Computed values

TASK run on Si vacancy with added 2 H near the interface of SiO2 on Si(001) (model 3), 3.4 Å into the Si from interface 1 (remark: one site in one model; one charge is only metastable; includes a wider rearrangement of the stack; the same calculation in HSE06 missed its lab check) finished: +2/+1 trap level above the silicon valence band edge = -0.10 eV, +2/0 trap level above the silicon valence band edge = -0.41 eV, +1/0 trap level above the silicon valence band edge = -0.71 eV